First-principles data

[r2SCAN] orthorhombic SrP2O6 [Fdd2, #43]: ε∞ (r2SCAN) = 2.40
[r2SCAN] LuYAl2O6 [P21/m]: ε∞ (r2SCAN) = 3.83
[r2SCAN] monoclinic KSH [P21/m, #11]: ε∞ (r2SCAN) = 2.75
[r2SCAN] rhombohedral radium titanium oxide RaTiO3 [R3m, #160]: ε∞ (r2SCAN) = 4.89
[r2SCAN] trigonal sodium cadmium sulfide Na2Cd4S5 [P3m1, #156]: ε∞ (r2SCAN) = 5.09
[r2SCAN] trigonal Hf2N2S [P-3m1, #164]: ε∞ (r2SCAN) = 7.92
[r2SCAN] demicheleite-(I) (BiSI): ε∞ (r2SCAN) = 8.66
[r2SCAN] trigonal rubidium gold sulfide RbAu3S2 [P-3m1, #164]: ε∞ (r2SCAN) = 5.95